- monoclinic Sb2AsS2 (C2/m), cadmium replacing arsenic (Cd_As), 1 in every 6 substituted: rVV10 DOS near EF (about ±0.4 eV) 0.158 states/eV per atom
- monoclinic Cu2Pt7Ca3 (C2/m), neutral copper antisite on the platinum site (Cu_Pt) (6-fold site), 36 atoms per supercell: DFT-PBEsol DOS near EF (about ±0.4 eV) 0.535 states/eV per atom
- tetragonal Al4CuMn3 (P4/mmm), neutral missing aluminum atom (v_Al) (next to 4 Al, 4 Cu and 4 Mn), 32 atoms per supercell: DFT-PBEsol DOS near EF (about ±0.4 eV) 0.533 states/eV per atom, spin polarization near EF -30.42 %, total magnetization of the cell 26.95 μB, maximum spin magnetic moment on a single atom 2.340 μB
- orthorhombic Ga5U3 (Cmmm), germanium replacing gallium (Ge_Ga) (site 2 of 3), 20% Ge-doped: WC DOS near EF (about ±0.4 eV) 1.547 states/eV per atom